With PBE, we obtain for the (100) facet of cobalt hafnium silicide Co₂HfSi₂ (No. 139) (film thickness 7.4 Å) a work function φ of 4.62 eV.